Simulation summary

According to HSEsol, a two-dimensional crystal of SnBiSbTe4 (remark: doubtful) has a CBM depth below vacuum of 4.5 eV.

According to RPBE, PbGe3 (No. 115) has a mean density of states in a window of roughly ±0.4 eV centred on EF of 0.117 states/eV per atom.